Simulation summary

[HSE06] RuNiSi (001) (Pnma, #62), film 10.4 angstroms in thickness: work function φ = 4.77 eV
[PBEsol] Ca3Al2Si2 (010) (Immm, #71), film 11.1 angstroms in thickness: work function φ = 3.44 eV
[HSE06] TiTaAl4 (Cmcm), (010) surface, 12.2 Å film: work function φ = 4.13 eV
[HSE06] EuCuOSe (100) (P4/nmm, #129), film 5.9 angstroms in thickness: work function φ = 4.15 eV
[r2SCAN] NiAu5 (C2/m), (100) surface, 13.1 Å film: work function φ = 5.04 eV
[PBEsol] Nb8Pd (001) (Fmmm, #69), film 6.9 angstroms in thickness: work function φ = 4.72 eV
[WC] V3Al (Cmmm), (010) surface, 4.2 Å film: work function φ = 4.70 eV
[r2SCAN+SOC] TiTa4Mo5 (101) (P4/mmm, #123), film 9.4 angstroms in thickness: work function φ = 3.88 eV
[mBEEF] CeRh2Sn2 (100) (P4/nmm, #129), film 4.4 angstroms in thickness (remark: doubtful): work function φ = 4.02 eV
[PBEsol] BaCa6 (10-10) (R-3, #148), film 9.5 angstroms in thickness: work function φ = 2.70 eV
[SOGGA] V3Mo (100) (Immm, #71), film 9.0 angstroms in thickness: work function φ = 3.93 eV
[PBEsol] ScFeSi (100) (I4/mmm, #139), film 9.6 angstroms in thickness: work function φ = 4.30 eV